Computed values

CsSrYCl6 [P312]
functional: r2SCAN+rVV10 shifted to the HSE06 gap
E_onset (direct absorption, α = 1/μm): 6.96 eV
calculated offset of the absorption onset above the band gap: 0.08 eV
E_onset (direct absorption, α = 10/μm): 7.06 eV
α_direct at λ = 589 nm: 0.00 per μm
limiting efficiency of a 0.5-micrometre-thick solar cell based on the direct absorption spectrum: 0.0 %